DFT results

| Compound | Space group | Case | Theory | Result | measured |
|---|---|---|---|---|---|
| orthorhombic titanium iridium silicide (Ti₂IrSi₂) | Immm | - | PET-OMat-S (machine-learned potential) | wavenumber of the lowest-lying optical phonon at the Brillouin zone centre (negative if imaginary) 127.7 cm⁻¹ | - |
| orthorhombic RhCu₅ intermetallic | Cmmm | - | GGA-PBEsol | wavenumber of the lowest-lying optical phonon at the Brillouin zone centre (negative if imaginary) 146.4 cm⁻¹ | - |
| MgCd2Zn4O7 | Cm | +1% biaxial strain in the (001) plane | r²SCAN | wavenumber of the lowest-lying optical phonon at the Brillouin zone centre (negative if imaginary) 54.90 cm⁻¹ | - |
| tetragonal Ga₂AlP₂As | I4̄m2 | - | GGA-PBEsol | wavenumber of the lowest-lying optical phonon at the Brillouin zone centre (negative if imaginary) 80.88 cm⁻¹; average high-frequency dielectric constant 10.59; static refractive index n(0) averaged over directions 3.254 | - |
| KNa2BiBr6 | R3 | +0.8% biaxial strain in the (0001) plane | HSE | wavenumber of the lowest-lying optical phonon at the Brillouin zone centre (negative if imaginary) 42.98 cm⁻¹ | - |
| Ga2Al2P3As | P3m1 | on the lattice of Ga2Al2P3Sb | GFN1-xTB (tight binding) | wavenumber of the lowest-lying optical phonon at the Brillouin zone centre (negative if imaginary) 50.99 cm⁻¹ | - |
| monoclinic ordered Mg₀.₂₅Zn₀.₇₅Se | Pm | on the lattice of MgZn3S4 | r²SCAN | wavenumber of the lowest-lying optical phonon at the Brillouin zone centre (negative if imaginary) 25.21 cm⁻¹; average high-frequency dielectric constant 5.749; static refractive index n(0) averaged over directions 2.398 | - |
| cubic hafnium tantalum phosphide (Hf₃TaP) | Pm3̄m | - | HSE | wavenumber of the lowest-lying optical phonon at the Brillouin zone centre (negative if imaginary) 17.64 cm⁻¹ | - |
| zinc-blende SiGe | F-43m | +2.4% uniaxial strain along [001] | LDA | wavenumber of the lowest-lying optical phonon at the Brillouin zone centre (negative if imaginary) 405.9 cm⁻¹ | - |
| tetragonal copper indium gallium telluride (Cu₂InGaTe₄) | I4̄2m | +1% biaxial strain in the (001) plane | PET-MAD-S 1.6 (machine-learned potential) | wavenumber of the lowest-lying optical phonon at the Brillouin zone centre (negative if imaginary) 52.36 cm⁻¹ | - |
| tetragonal AgLa₂Y intermetallic | I4̄m2 | - | PET-MAD-S 1.6 (machine-learned potential) | wavenumber of the lowest-lying optical phonon at the Brillouin zone centre (negative if imaginary) -40.08 cm⁻¹ | - |
| orthorhombic HgZn₃S₂Se₂ | Amm2 | - | GGA-PBEsol | wavenumber of the lowest-lying optical phonon at the Brillouin zone centre (negative if imaginary) 24.31 cm⁻¹; directionally averaged lattice thermal conductivity κ_L at 300 K 3.161 W/(m·K); direction-averaged lattice contribution to the thermal conductivity at 300 K with every element isotopically pure 3.249 W/(m·K) | - |
| In3Ga3Al2As8 | R3m | - | PET-OMAD-S (machine-learned potential) | wavenumber of the lowest-lying optical phonon at the Brillouin zone centre (negative if imaginary) 24.40 cm⁻¹; directionally averaged lattice thermal conductivity κ_L at 300 K 11.12 W/(m·K); κ_L perpendicular to c at 300 K 13.36 W/(m·K); κ_L along the c axis at 300 K 6.628 W/(m·K); direction-averaged lattice contribution to the thermal conductivity at 300 K with every element isotopically pure 11.17 W/(m·K) | - |
| triclinic SrCaCl₂Br₂ | P1̄ | - | r²SCAN | wavenumber of the lowest-lying optical phonon at the Brillouin zone centre (negative if imaginary) 60.87 cm⁻¹; average high-frequency dielectric constant 2.915; static refractive index n(0) averaged over directions 1.707 | - |
| wurtzite gallium phosphide | P6₃mc | +3% biaxial strain in the (11-20) plane | GGA-PBEsol | wavenumber of the lowest-lying optical phonon at the Brillouin zone centre (negative if imaginary) 78.72 cm⁻¹; directionally averaged lattice thermal conductivity κ_L at 300 K 71.78 W/(m·K); κ_L perpendicular to c at 300 K 74.54 W/(m·K); direction-averaged lattice contribution to the thermal conductivity at 300 K with every element isotopically pure 77.02 W/(m·K) | GaP (F-43m): thermal conductivity = 110 W/(m K) (298 K, undoped); unstrained GaP (zincblende, F-43m): thermal conductivity = 110 W/(m K) (298 K) |
| monoclinic HfTe₂S | P2₁/m | - | r2SCAN+D3(BJ) | wavenumber of the lowest-lying optical phonon at the Brillouin zone centre (negative if imaginary) 49.30 cm⁻¹ | - |